DFT results

bare Cu(111), surface Cu atom (bonded to 9 Cu, and to C of the adsorbate; 0.1 Å above the adsorbate-free surface's top heavy atom; one of 3 alike) beside the adsorbed product of the step CoCp(CO)2 → Co(C5H5)(CO)* + CO*, coverage 1.14 per nm² by RPBE ΔSCF on r2SCAN+rVV10 geometries (remark: its lab check passed, but had no case like this; not fully relaxed in its magnetic state; the product may have lower forms) → Cu 2p3/2 BE (vs. E_F, one-point calibration to experiment) 933.02 eV, Cu 2p3/2 binding energy shift relative to the substrate peak 0.21 eV
bare Cu2O(111) surface, surface Cu atom (bonded to O, and to C, O and Mo of the adsorbate; 0.7 Å below the adsorbate-free surface's top heavy atom) beside intact adsorbed Mo(CO)6, surface coverage 0.81 nm⁻² by r2SCAN ΔSCF on r2SCAN+rVV10 geometries (remark: its lab check passed, but had no case like this; another termination may be more stable; the surface is metastable, as it has a lower form; partly dissociated, with a bond stretched by over 18%; includes a rearrangement of the slab; its calibration, in a metal, may not carry over; a bond of the surface opens; less sure for a transition metal in a compound) → E_B(Cu 2p3/2) (adsorbate-free surface E_vac = 0, calibrated to one experimental line) 938.08 eV